Crystal, Space group, Theory, Result, observed
defect chalcopyrite Ga2HgSe4, -, r2SCAN, density ρ 5.95 g/cm3; energy above the lowest-energy combination of other phases -31 meV atom⁻¹; E_coh 2.93 eV/atom, density 6.18 g/cm³ (defect chalcopyrite)
BaMgSi, No. 129, PBE, density ρ 3.70 g/cm3; energy above the lowest-energy combination of other phases -87 meV atom⁻¹; E_coh 3.05 eV/atom; Fermi-level density of states 0.10 per eV per atom, "density 3.81 g/cm³ (anti-PbFCl type, directly measured density)"
ordered AgI0.5Cl0.5, No. 166, r2SCAN+rVV10, density ρ 6.47 g/cm3; energy above the lowest-energy combination of other phases 24 meV atom⁻¹; E_coh 2.72 eV/atom, -
Cl6MgNaY, No. 5, r2SCAN+rVV10, density ρ 2.45 g/cm3; E_coh 4.09 eV/atom, -
KPSr, No. 62, r2SCAN+rVV10, density ρ 2.79 g/cm3; energy above the lowest-energy combination of other phases -53 meV atom⁻¹; E_coh 3.07 eV/atom, -
NiRhGaGe, R3, r2SCAN, density ρ 9.45 g/cm3; E_coh 4.66 eV/atom; Fermi-level density of states 0.218 per eV per atom, -
Al6Ba3Ga2, No. 139, PBE, density ρ 4.11 g/cm3; E_coh 3.19 eV/atom; Fermi-level density of states 0.26 per eV per atom, -
ordered Zr5Sn1.5Si1.5, No. 189, r2SCAN, density ρ 6.67 g/cm3; energy above the lowest-energy combination of other phases 67 meV atom⁻¹; E_coh 5.74 eV/atom; Fermi-level density of states 0.44 per eV per atom, -
LiZnAlF6, P312, r2SCAN, density ρ 3.95 g/cm3; E_coh 4.60 eV/atom, -
F6HfRb2, No. 164, r2SCAN, density ρ 4.99 g/cm3; energy above the lowest-energy combination of other phases -20 meV atom⁻¹; E_coh 5.16 eV/atom, -
SiTeTh, No. 139, r2SCAN+rVV10, density ρ 8.08 g/cm3; energy above the lowest-energy combination of other phases 30 meV atom⁻¹; E_coh 5.58 eV/atom; Fermi-level density of states 0.20 per eV per atom, "SiTeTh (tetragonal): density 8.07 g/cm³ (powder, calculated from X-ray cell)"
α-O7V2Zn2, -, r2SCAN, density ρ 3.95 g/cm3; energy above the lowest-energy combination of other phases -20 meV atom⁻¹; E_coh 5.17 eV/atom, -
CoGeTe, No. 61, r2SCAN, density ρ 8.08 g/cm3; energy above the lowest-energy combination of other phases 18 meV atom⁻¹; E_coh 3.75 eV/atom, -
pyrochlore AgO3Sb, -, r2SCAN, density ρ 6.78 g/cm3; energy above the lowest-energy combination of other phases -54 meV atom⁻¹; E_coh 3.94 eV/atom, -
Pa3Te, No. 221, PBE, density ρ 14.16 g/cm3; E_coh 6.19 eV/atom; Fermi-level density of states 1.34 per eV per atom, -
Cd3S2F2, P42/nmc, r2SCAN+rVV10, density ρ 5.24 g/cm3; energy above the lowest-energy combination of other phases 33 meV atom⁻¹; E_coh 3.20 eV/atom, -
Ca4Se5Sn, No. 79, r2SCAN, density ρ 4.20 g/cm3; energy above the lowest-energy combination of other phases 24 meV atom⁻¹; E_coh 4.35 eV/atom, -
CaIn2O4, No. 227, r2SCAN, density ρ 5.55 g/cm3; energy above the lowest-energy combination of other phases 16 meV atom⁻¹; E_coh 4.85 eV/atom, -
NiZr2S4, P-3m1, r2SCAN, density ρ 4.53 g/cm3; energy above the lowest-energy combination of other phases 7 meV atom⁻¹; E_coh 5.54 eV/atom; Fermi-level density of states 0.02 per eV per atom, -
CaLu2O4, No. 227, r2SCAN, density ρ 7.20 g/cm3; energy above the lowest-energy combination of other phases 36 meV atom⁻¹; E_coh 6.80 eV/atom, "CaLu2O4 (CaFe2O4 type, Pnma): density 8.09 g/cm³ (single crystal, X-ray diffraction)"
Nb5S2Te2, No. 12, r2SCAN+rVV10, density ρ 7.60 g/cm3; energy above the lowest-energy combination of other phases -7 meV atom⁻¹; E_coh 5.77 eV/atom; Fermi-level density of states 0.54 per eV per atom, -
BaNiSn3, No. 107, r2SCAN, density ρ 7.16 g/cm3; energy above the lowest-energy combination of other phases 10 meV atom⁻¹; E_coh 3.79 eV/atom; Fermi-level density of states 0.38 per eV per atom, -
B2 NbRu, No. 221, r2SCAN, density ρ 10.17 g/cm3; energy above the lowest-energy combination of other phases 98 meV atom⁻¹; E_coh 6.58 eV/atom; Fermi-level density of states 1.26 per eV per atom, -
As2CuEr, No. 129, r2SCAN, density ρ 8.67 g/cm3; energy above the lowest-energy combination of other phases -19 meV atom⁻¹; Fermi-level density of states 0.19 per eV per atom, -